1. diamond cubic elemental silicon (Fd-3m, No. 227), C on a lattice site paired with Sb on a lattice site (CSi–SbSi), charge -1, Cs but nearly C3v symmetry, local vibrational mode: the 2nd highest of 2: PBEsol at r2SCAN's lattice ω_harm (64-site cell, 1 k-point) 672 cm^-1
2. α-cristobalite SiO2(101) surface with 4.9 single silanol groups per nm², band of the antisymmetric C-H stretch of CH3 bonded to C (2 modes per cell) at the reacting site after the step O-H* + Ru(EtCp)(dmpd) → O-Ru(EtCp)* + Hdmpd (dmpd = 2,4-dimethylpentadienyl), 1.6 nm² cell: r2SCAN+rVV10 (remark: such values missed their lab check in r2SCAN+rVV10; the product may have lower forms) harmonic vibrational frequency (intensity-weighted average) 3098 cm^-1, ν_anh (Morse estimate) 2969 cm^-1, harmonic vibrational frequency upon H-to-D isotopic substitution 2294 cm^-1